Computed values

Compound, Symmetry, Functional, Result
Ti2RuAg2 intermetallic, "I4/mmm, no. 139", r2SCAN, crystal density 8.44 g/cm^3; signed distance to the hull of all other phases (positive above) 123 meV/atom; atomization energy per atom 4.52 eV/atom; total density of states (TDOS) at EF 0.79 per eV per atom
Cs2KB6O10Br, Cm, r2SCAN, crystal density 3.58 g/cm^3; signed distance to the hull of all other phases (positive above) 26 meV/atom; atomization energy per atom 5.97 eV/atom